First-principles data

Calculations on a Ga atom (bonded to 4 O; 3.23 Å from the defect) at an O vacancy holding two H (charge 0; as two H on metals; the missing O was bonded to 2 In, 1 Ga and 1 Zn; nearest metals In at 2.0 Å, Ga at 2.3 Å, In at 2.5 Å, Zn at 2.5 Å and Zn at 3.4 Å) in amorphous InGaZnO4 of low density (4.75 g/cm³) with HSE06 on r²SCAN geometries (remark: such values missed their lab check; a learned potential made the glass) yield a quadrupole coupling C_Q of ⁷¹Ga of 22.2 MHz.